Calculated properties

Calculations on Sb replacing Te (site 4 of 4) in ordered Hf0.25Zr0.75SeTe in Cm (12.5% Sb-doped) with HSE06+D3(BJ) yield a D(E) averaged from about 0.4 eV below to about 0.4 eV above EF of 0.152 states/eV per atom.

Calculations on the (101) surface of L10 VIr in P4/mmm (8.7 Å film) with LDA (remark: doubtful: it includes the strain energy of another functional's geometry) yield a surface formation energy of 3.02 J/m^2.